Calculated properties

Compound & Symmetry & System & Theory & Remark & Result \\
\hline
hexagonal NaSnP & P63mc & scheme: MBD-FI, parts: layers & HSE06+MBD-FI (on r²SCAN+rVV10's structures) & unreliable with an alkali metal & exfoliation energy in HSE06+MBD-FI 77.5 meV/Å² \\
cubic dititanium oxide (Ti2O) & Fd-3m & - & DFT (r2SCAN) & - & volume 12.2 Å³ per atom \\
trigonal Ga2AlSe3 & P-31m & - & r²SCAN+rVV10 & - & shear modulus 18 GPa; Young's modulus 46 GPa \\
monoclinic Ni7Ge3(100) surface & C2/m & - & the study of adsorption in the RPA (on RPBE's orbitals and structures) & - & energy of CO on one atom less that at its best other site, in the RPA 0.10 eV \\